[PET-OMat-S (machine-learned potential)] Cu6MgGe [Amm2]: bulk modulus = 113 GPa
[MACE-MPA-0 (machine-learned potential)] AlMo2Ni3 [P4/mmm]: bulk modulus = 216 GPa
[PET-MAD-S 1.6 (machine-learned potential)] GaS (gallium(II) sulfide) [Fm-3m], lattice parameters set to GaSe values: bulk modulus = 31 GPa [experimental value: unstrained GaS (P63/mmc): bulk modulus 37 GPa]
[MACE-MPA-0 (machine-learned potential)] Zn4CsP3 [R-3m]: bulk modulus = 40 GPa